DFT results

## Ca3Pt2In3 (P-62m)
DFT-r2SCAN results
unscreened Drude plasma frequency ħω_p: 4.44 eV
minimum Drude plasma frequency over polarization directions: 3.97 eV
energy of the lowest-lying plasmon: 11.70 eV
plasmonic quality factor −ε_1/ε_2 at 633 nm: 0.90
percentage of solar radiation absorbed by an opaque slab: 31 %
daylight transmittance of a 10 nm film: 39 %

## La2PdGa2 (C2/m)
DFT-r2SCAN results
unscreened Drude plasma frequency ħω_p: 2.24 eV
minimum Drude plasma frequency over polarization directions: 1.98 eV
energy of the lowest-lying plasmon: 12.31 eV
percentage of solar radiation absorbed by an opaque slab: 42 %
daylight transmittance of a 10 nm film: 19 %
width of the hyperbolic frequency range: 0.00 eV

## tetragonal MoRh6Pd intermetallic (P4/mmm)
DFT-r2SCAN results
unscreened Drude plasma frequency ħω_p: 5.90 eV
minimum Drude plasma frequency over polarization directions: 5.15 eV
energy of the lowest-lying plasmon: 9.21 eV
plasmonic quality factor −ε_1/ε_2 at 633 nm: 0.60
percentage of solar radiation absorbed by an opaque slab: 23 %
daylight transmittance of a 10 nm film: 9 %

## orthorhombic hafnium tantalum silicide (HfTa2Si) (Cmcm)
DFT-r2SCAN results
unscreened Drude plasma frequency ħω_p: 3.09 eV
minimum Drude plasma frequency over polarization directions: 2.79 eV
energy of the lowest-lying plasmon: 19.45 eV
percentage of solar radiation absorbed by an opaque slab: 44 %
daylight transmittance of a 10 nm film: 22 %
width of the hyperbolic frequency range: 0.00 eV